DFT-r2SCAN gives Li4MnFe3As4O16 (Pm) (remark: not the ground state) a volume of 11 Å³ per atom.
PBE+D3(BJ) gives Li2ZnGe(110) (F-43m) (10.8 Å thick film) (remark: doubtful: it includes the strain energy of another functional's geometry) a surface energy of 1.1 J/m².
MACE-MPA-0 (machine-learned potential) gives ZrTa3C4 (P2_1/m) a formation energy of -0.7 eV per atom.
PET-OMat-S (machine-learned potential) predicts that SnSi3C4 (P3m1) has a volume of 12 Å³ per atom.
SevenNet-l3i5+D3(BJ) (machine-learned potential) predicts that the (001) surface of LiAlO2 (P41212) (9.4 Å film) has a surface energy of 2.0 J/m².
PET-OMAD-S+D3(BJ) (machine-learned potential) predicts that ordered MgI0.75Br1.25 (Cm) has a volume of 27 Å³ per atom.
rVV10 predicts that a substitutional chromium impurity at the tungsten site (site 2 of 2) in ordered W0.5Mo0.5S0.75Se1.25 (P3m1) (x_Cr = 25%) (remark: doubtful) has a lattice constant a of 3.288 Å, a lattice constant c of 25.67 Å, a mean distance from the doped site to its 6 nearest neighbours of 2.421 Å and a change in volume per atom of -1.063 %.
DFT (LDA) gives a neutral O vacancy (next to 3 Sn) in HfSnO4 (P21/m) (24-atom cell) a mean outward shift of the defect site's first shell of neighbours of -0.029 Å and a largest shift of a host atom of 0.278 Å.
PBE+D3(BJ) gives a two-dimensional crystal of ordered GeAs0.5P0.5 (Cm) (1-layer) an electron affinity of 3.8 eV.
DFT-PBE gives the (001) surface of Fe4B3 (C2/c) (3.7 Å film) a calculated band gap of 0.0 eV.
PET-OMat-S (machine-learned potential) predicts that BeZn2S2Te(010) (Imm2) (3.9 Å thick film) has a surface energy of 0.3 J/m².
r2SCAN+D3(BJ) predicts that a two-dimensional crystal of trigonal antimony triiodide (1-layer) has a cleavage energy of 0.2 J/m².
SevenNet-0 (machine-learned potential) gives In3Ga3AsP2Sb3 (Pm) a bulk modulus of 44 GPa.
PBEsol+D3(BJ) gives a substitutional chlorine impurity at the sulfur site in ordered ZnS0.5Se0.5 (P6_3mc) (1 of 8 replaced) (remark: doubtful: it includes the strain energy of another functional's geometry) a substitution energy of 2.1 eV.
DFT (LDA) predicts that a substitutional tin impurity at the aluminum site in ordered Al0.5Ga0.5H3 (Imma) (1 of 4 replaced) has a substitution energy of 2.1 eV.
DFT-r2SCAN gives ordered Sb2Se2.5S0.5 (Pmn2_1) a hole mass (harmonic mean over directions) of 0.883 m_e.
MACE-MPA-0+D3(BJ) (machine-learned potential) predicts that hexagonal lanthanum oxysulfide(11-20) (8.0 Å thick film) has a surface energy of 1.2 J/m².
rVV10 predicts that a two-dimensional crystal of ordered W0.5Mo0.5O3 (Pmc2_1) (1-layer) (remark: doubtful) has an ionization potential of 8.8 eV.
PBE+D3(BJ) predicts that NaBaBi (P-62m) has a calculated smallest direct gap of 0.404 eV.
DFT-PBE predicts that a neutral B interstitial in Fe (I4/mmm) (32-atom cell, from the pure elements) has a formation energy of 0.5 eV.
vdW-DF-cx gives the (111) surface of Cu2O (Pn-3m) (9.8 Å film) (remark: doubtful: it includes the strain energy of another functional's geometry) a surface energy of 1.0 J/m².
In experiments on InN (P63mc), the band gap is 0.7 eV (approximate). DFT-HSE06 predicts that wurtzite indium nitride has a calculated band gap of 0.6 eV.
DFT-r2SCAN gives ordered Ga0.5Al0.5As0.5Sb0.5(11-20) (P3m1) (6.3 Å thick film) an electron affinity of 4.6 eV.
PW91 gives a substitutional tellurium impurity at the selenium site in Na4Au2CSe (Amm2) (1 of 4 replaced) (remark: doubtful) a density of states within about 0.4 eV of the Fermi level of 0.053 states/eV per atom.